Calculated properties

O-decorated asymmetric Σ75 (3 4̄ 0)/(2 1̄1 10) GB (52.2°) in fcc Ir, lowest-energy configuration from the search, coverage 1.8 nm⁻²
functional: RPBE
remark: not checked against measurements; the solute changed the boundary's structure
segregation energy per solute, mean, from its most favourable site in bulk Ir (negative if bound): -1.98 eV